Calculated properties

DFT-r2SCAN run on amorphous InGaZnO₄ cooled from the melt at 270 K/ps, O atom (bonded to 2 In and 2 Zn; 3.73 Å from the defect) at an O vacancy holding one H (charge -1; as H on metal; the missing O was bonded to 1 In, 1 Ga and 2 Zn; nearest metals Zn at 1.8 Å, In at 2.0 Å, Ga at 2.2 Å, Zn at 2.3 Å and In at 3.4 Å) (remark: not checked against measurements; a learned potential made the glass; it may ionize in a larger cell; metals trap two of the electrons, and in HSE06 such forms are almost never as stable as charge +1; includes a lasting rearrangement of the glass; without the cell's charged background, about 0.2 eV higher per unit of positive charge; with the core hole its sign may differ) finished: initial-state O 1s binding energy relative to the average for oxygen in the defect-free film = 0.08 eV, O 1s binding energy shift in the initial-state approximation, relative to the same atom without the defect = -0.06 eV
DFT-r2SCAN run on amorphous In-Ga-Zn oxide (In:Ga:Zn = 1:1:2), O atom (bonded to 2 In and 1 Ga; 2.99 Å from the defect) at an O vacancy holding one H (charge +1; as H on metal; the missing O was bonded to 1 In, 1 Ga and 2 Zn; nearest metals Zn at 1.6 Å, In at 2.0 Å, Ga at 2.5 Å, Zn at 3.1 Å and Zn at 3.3 Å) (remark: not checked against measurements; a learned potential made the glass; includes a lasting rearrangement of the glass; without the cell's charged background, about 0.2 eV higher per unit of positive charge; with the core hole its sign may differ) finished: initial-state O 1s binding energy relative to the average for oxygen in the defect-free film = 0.36 eV, O 1s binding energy shift in the initial-state approximation, relative to the same atom without the defect = -0.17 eV
DFT-r2SCAN run on amorphous In-Ga-Zn oxide (In:Ga:Zn = 5:1:6), O atom (bonded to 1 In and 3 Zn; 3.34 Å from the defect) at interstitial H (charge -1; as H on metal; nearest metals In at 1.9 Å, Zn at 1.9 Å, Zn at 3.0 Å, In at 3.1 Å and In at 3.3 Å) (remark: not checked against measurements; a learned potential made the glass; usually not the lowest form at this charge; without the cell's charged background, about 0.2 eV higher per unit of positive charge; with the core hole its sign may differ) finished: initial-state O 1s binding energy relative to the average for oxygen in the defect-free film = -0.01 eV, O 1s binding energy shift in the initial-state approximation, relative to the same atom without the defect = -0.05 eV
DFT-r2SCAN run on amorphous In-Zn oxide (In:Zn = 1:5), O atom (neighbours Zn at 1.84 Å (which has 4 O), Zn at 1.96 Å (4 O), Zn at 2.00 Å (5 O), In at 2.54 Å (5 O)), defect-free, quenched sample 2 (remark: not checked against measurements; a learned potential made the glass) finished: initial-state O 1s binding energy relative to the average for oxygen in the defect-free film = -0.28 eV
DFT-r2SCAN run on a-InGaZnO (In:Ga:Zn = 4:2:3), O atom (bonded to 3 In and 1 Ga; 3.08 Å from the defect) at an O vacancy holding one H (charge -1; as H on metal; the missing O was bonded to 2 In and 2 Zn; nearest metals In at 2.1 Å, Zn at 2.2 Å, Zn at 2.3 Å, In at 2.4 Å and In at 2.8 Å) (remark: not checked against measurements; a learned potential made the glass; it may ionize in a larger cell; metals trap two of the electrons, and in HSE06 such forms are almost never as stable as charge +1; without the cell's charged background, about 0.2 eV higher per unit of positive charge; with the core hole its sign may differ) finished: initial-state O 1s binding energy relative to the average for oxygen in the defect-free film = 0.43 eV, O 1s binding energy shift in the initial-state approximation, relative to the same atom without the defect = 0.07 eV
DFT-r2SCAN run on amorphous In-Ga-Zn oxide (In:Ga:Zn = 4:1:1), O atom (bonded to 1 In and 2 Ga; 3.46 Å from the defect) at an O vacancy (charge +2; the missing O was bonded to 3 In and 1 Zn; nearest metals In at 2.3 Å, In at 2.4 Å, In at 2.4 Å, Zn at 2.7 Å and Ga at 3.6 Å) (remark: not checked against measurements; a learned potential made the glass; includes a lasting rearrangement of the glass; without the cell's charged background, about 0.2 eV higher per unit of positive charge; with the core hole its sign may differ) finished: initial-state O 1s binding energy relative to the average for oxygen in the defect-free film = -0.20 eV, O 1s binding energy shift in the initial-state approximation, relative to the same atom without the defect = 0.13 eV